First-principles data

According to HSE06, O_i near the a-HfO₂/a-In₂O₃ interface (a-HfO₂ side, 3.0 Å from interface 2, nearest neighbors 3 Hf and 1 O (q = 0), 3 Hf (q = -2)) (remark: one site in one model; one charge is only metastable; this method missed its lab check) has a (0/-1) charge transition level above the VBM of amorphous In₂O₃ of 2.21 eV, a (0/-1) charge transition level below the CBM of amorphous In₂O₃ of -0.17 eV, a (0/-1) charge transition level above the VBM of amorphous HfO₂ of 2.23 eV and a (0/-1) charge transition level below the CBM of amorphous HfO₂ of 3.33 eV.